Computed values

r2SCAN+U predicts that Cd2Mn3O8 (C2/m, monoclinic) has a ratio of bulk to shear moduli (K/G) of 2.75, a longitudinal acoustic velocity of 6.31 km s⁻¹, a transverse wave speed c_T of 3.12 km s⁻¹, an average elastic wave velocity v_m of 3.50 km s⁻¹, a Debye temp. of 465 K and a lower limit of lattice thermal conductivity of 1.4 W/(m·K). r²SCAN predicts that CuAg2Au (I4/mmm) has a theoretical electronic band gap E_g with SOC included of 0.00 eV. r2SCAN+U gives CoInTeO6 (P312, trigonal) a shear modulus G of 92.8 GPa, a Young's modulus E of 239 GPa, a Poisson's ratio σ of 0.29, a density of 6.64 g cm⁻³, a K of 180 GPa and an A_U of 0.19. r²SCAN predicts that Sr2MgAu3As4 (P-4m2, tetragonal) has a plasma energy ħω_p of 3.97 eV, an rms electron group velocity at E_F of 9.69 ×10⁵ m/s, a ρ_0 × λ of 30.7 ×10⁻¹⁶ Ω m², a minimum plasma frequency of 1.71 eV, a ħω_p (max) of 4.71 eV and a ρλ product along the best axis of 21.8 ×10⁻¹⁶ Ω m². r²SCAN predicts that Y2Pd4Zn3 (Cmce, orthorhombic) has a principal component of the electric field gradient at the yttrium site of 2.68 ×10²¹ V/m² and a η of the EFG at Y of 0.47. r²SCAN gives CuAuZn (I4mm, tetragonal) an average atomic basin volume of copper from Bader analysis of 11.9 Å³, an average atomic basin volume of gold from Bader analysis of 19.2 Å³ and an average atomic basin volume of zinc from Bader analysis of 11.5 Å³. r²SCAN predicts that K5AuF8 (I-4, tetragonal) has an energy spacing of the two uppermost valence bands of 0.00 eV. r2SCAN+rVV10 gives Ba2MgRh (R3m, rhombohedral) a volume-specific absorption cross-section σ_abs/V of a small sphere in H₂O (400–700 nm) of 25 μm²/μm³ and a volume-specific absorption cross-section σ_abs/V of a small sphere in H₂O (700–1350 nm) of 7.7 μm²/μm³.